DFT results

rev-vdW-DF2 run on cluster of 3 nickel atoms on hydroxylated monoclinic HfO2(-111) with 2.3 terminal OH per nm² and 2.3 bridging OH per nm², lowest form found, unreacted with the surface (remark: the same calculation in r2SCAN+rVV10 missed its lab check; rests on an intact structure that is metastable against reacting with the surface; the program warned about an electronic state) finished: binding energy per atom relative to free atoms (positive = bound) = 3.01 eV
RPBE run on 4-atom Sb cluster on TiN(111) terminated by a complete F layer at the positions of the next N layer, lowest form found, unreacted with the surface (remark: the same calculation in r2SCAN+rVV10 missed its lab check; an idealized termination) finished: binding energy per atom relative to free atoms (positive = bound) = 2.13 eV, splitting energy into 2-atom + 2-atom adsorbed clusters = 2.81 eV